With r2SCAN+rVV10, we obtain for K5OCl in C2/c a total magnetic moment per atom of 0.0 μB per atom. With r2SCAN+rVV10, we obtain for TlCuHfSe3 in Cmcm a total magnetic moment per atom of 0.0 μB per atom. Calculations on Na2PrAsSe2S2 in P21 with r2SCAN+rVV10 (remark: 4f moments left out) yield a total magnetic moment per atom of 0.0 μB per atom. Calculations on BiInO2 in R-3m with r2SCAN+rVV10 yield a total magnetic moment per atom of 0.0 μB per atom. With vdW-DF3-opt2, we obtain for hafnium pentatelluride in P21/m a total magnetic moment per atom of 0.0 μB per atom. With r2SCAN, we obtain for NaZnSnSb in P21 a total magnetic moment per atom of 0.0 μB per atom. With rev-vdW-DF2, we obtain for YI2 in I4/mmm a total magnetic moment per atom of 0.0 μB per atom. With r2SCAN+U, we obtain for LiFe2Rh2IrO8 in P43212 a total magnetic moment per atom of 0.0 μB per atom. With PBEsol, we obtain for DyScHfRu3 in P4mm (remark: 4f moments left out) a total magnetic moment per atom of 0.0 μB per atom. Calculations on lead zirconate in R-3 with r2SCANh yield a total magnetic moment per atom of 0.0 μB per atom. Calculations on Pt8AsS15 in P2/m with r2SCAN yield a total magnetic moment per atom of 0.0 μB per atom. With r2SCAN+rVV10, we obtain for TiSb2O5 in C2/c a total magnetic moment per atom of 0.0 μB per atom. With r2SCAN+U, we obtain for Sr3Ni2O5 in Immm a total magnetic moment per atom of 0.0 μB per atom. With r2SCAN, we obtain for LiAg6Au in Fm-3m a total magnetic moment per atom of 0.0 μB per atom. With HSE06, we obtain for tungsten trioxide in P63/m a total magnetic moment per atom of 0.0 μB per atom. With HSE06, we obtain for GdAu3O6 in P-3m1 (remark: the magnetic order is undecided) a total magnetic moment per atom of 0.7 μB per atom.